hexagonal aluminium nitride (P63mc), H_N at an (a+c)-type threading mixed dislocation, Burgers vector 1/3⟨11-23⟩, line along [0001], glide plane (1-100), lowest core structure found, one defect per 10.0 Å of line by DFT-r2SCAN -> distance from H to its nearest atom (at the core, charge +2) 1.70 Å, Löwdin charge of H (at the core, charge +2) -0.20 e, distance of its best site from the core's centre (charge +2) 4.5 Å, excess Voronoi volume of its best site in the clean core (charge +2) 3.4 %
cleavage of the Si–C bond in Si(OH)3-CH3, a molecular model of low-k organosilicate glass, by aqueous HF, no further explicit waters, etchant at 1 mol/L, an alternative to the lowest path found, direct path with no adduct by PBE0-D3(BJ)/SMD//B3LYP-D4 (remark: this method missed its lab check) -> Gibbs energy barrier at 25 °C (largest rise from the reactants or any minimum reached first) 163.3 kJ/mol
amorphous In-Ga-Zn oxide (In:Ga:Zn = 10:1:1), In atom (bonded to 5 O at 2.03 to 2.26 Å), defect-free, quenched sample 5 by DFT-r2SCAN (remark: such values missed their lab check, which had only other elements; a learned potential made the glass) -> quadrupole coupling C_Q of ¹¹⁵In 240 MHz, field-gradient asymmetry η 0.83
indium zinc oxide (amorphous, 2 In per 1 Zn), O atom (bonded to 3 In and 1 Zn; 2.71 Å from the defect) at an O vacancy holding two H (charge +2; as one H on metal and a hydroxyl; the missing O was bonded to 4 In; nearest metals In at 1.9 Å, In at 2.0 Å, In at 2.4 Å, In at 2.6 Å and In at 3.3 Å) by DFT-r2SCAN (remark: not checked against measurements; a learned potential made the glass; includes a lasting rearrangement of the glass; without the cell's charged background, about 0.2 eV higher per unit of positive charge; with the core hole its sign may differ) -> initial-state O 1s binding-energy shift (relative to its element's mean in the defect-free film) 0.37 eV, initial-state O 1s binding-energy shift (relative to the same atom without the defect) 0.05 eV
amorphous Ga2O3, O atom (bonded to 2 Ga at 1.83 to 1.89 Å), defect-free, quenched sample 5 by DFT-r2SCAN (remark: such values missed their lab check; a learned potential made the glass; the sign means little, as η is near 1) -> quadrupole coupling C_Q of ¹⁷O -4.82 MHz, field-gradient asymmetry η 0.98
zircon (ZrSiO4), Y–H complex (Y_Zr–H_i), charge -1, spin 1/2, about C1 symmetry, nucleus: Y with 8 O at 2.22 to 2.50 Å, part of the defect, 3.74 Å from the atom with the most spin by DFT-HSE06 (remark: hardly checked against measurements for such a metal; this charge is never the stable one; the isotropic part lacks core polarization) -> isotropic ⁸⁹Y hyperfine coupling a 0.11 MHz, axial ⁸⁹Y hyperfine coupling b (A∥ = a + 2b) -0.07 MHz
cubic AlIr (Pm-3m), Nb replacing Ir by DFT-r2SCAN (remark: not checked against measurements; the ideal crystal is unstable in this method) -> solution energy (against bulk Nb and bulk Ir) 2.34 eV
interstitial H near the β-Ga2O3(-201)/a-SiO2 interface, 1.6 Å into the amorphous SiO2 from interface 2, bonded to 1 O at charge +1, bonded to 1 Ga at charge -1 by DFT-HSE06 (remark: one site in one model; one charge is only metastable; the H stays a proton, with its electrons on the stack's own atoms; its depth differs with its charge; this method missed its lab check) -> transition level above valence band of β-Ga2O3 (+1/0) 6.29 eV, transition level below conduction band of β-Ga2O3 (+1/0) -2.10 eV, transition level above valence band of amorphous SiO2 (+1/0) 6.70 eV, transition level below conduction band of amorphous SiO2 (+1/0) 0.77 eV